DFT results

HSE run on TlAg₂AsS₄ (I222), (100) face, 10.0 Å thick layer finished: ionization potential (IP) = 5.95 eV
GGA-PBEsol run on Ni₂SnS₃ (P-3m1) (remark: doubtful) finished: maximum spin magnetic moment on a single atom = 0.214 μ_B